Calculations on KNbSe2 [P63/mmc, no. 194] (on the lattice of KNbS2) with DD-r²SCANH yield a calculated direct gap Eg,dir of 1.988 eV.
Calculations on Cu2Hg2In2TeS5 [P1] with mTASK yield a calculated direct gap Eg,dir of 0.187 eV.
Calculations on HfSn2PtS8 [C2/m, no. 12] (+1.5% biaxial strain in the (100) plane) with GLLB-SC yield a calculated direct gap Eg,dir of 1.639 eV.
With hybrid DFT (HSE06), we obtain for Ca3WO6 (tricalcium tungstate) [P21/c, no. 14] a calculated direct gap Eg,dir of 4.984 eV.